Computed values

Within ωB97M-V//ωB97X-D3(BJ), gaseous TeOF4 (name: tetrafluorooxotellurium) is found to have a F 2p character of the excess-electron orbital in the relaxed anion of 46 %, a Te 5s character of the excess-electron orbital in the relaxed anion of 27 %, a Te 5p character of the excess-electron orbital in the relaxed anion of 16 %, an O 2p character of the excess-electron orbital in the relaxed anion of 6 % and a root-mean-square radius of the excess electron's orbital at the optimized anion geometry of 1.8 Å. Within r²SCAN, hcp Ru Σ7 (21-30)[0001] symmetrical tilt grain boundary with Re impurity (substitutional at a Ru site 2.1 Å from the GB plane, one solute per 0.61 nm²) (remark: this method missed its lab check) is found to have a segregation energy relative to a substitutional site in bulk Ru (negative = favorable segregation) of -0.08 eV. Within harmonic transition-state theory on rev-vdW-DF2, loss of one F atom from adsorbed SiF3 to the surface, forming SiF2* and F*, on Si-terminated NiSi2(111) (remark: this method missed its lab check on barriers) is found to have a log10 of the forward rate constant in s⁻¹ at 200 °C of 1.7, a log10 of the forward rate constant in s⁻¹ at 300 °C of 3.6, a log10 of the forward rate constant in s⁻¹ at 400 °C of 4.9 and a base-10 logarithm of the per-site reverse rate constant in s⁻¹ at 300 °C and unit coverages of 6.6. Within binary-encounter-Bethe (BEB) theory on Hartree-Fock orbitals with an ωB97M-V threshold, gaseous SeO2Cl (name: chlorodioxoselenium) (remark: not checked against measurements; its ionization threshold is unsure) is found to have an electron-impact total ionization cross section (TICS) at 100 eV of 8.14 Å², an electron-impact total ionization cross section (TICS) at 200 eV of 6.76 Å², an electron-impact total ionization cross section (TICS) at 500 eV of 4.10 Å² and an electron-impact total ionization cross section (TICS) at 1000 eV of 2.52 Å².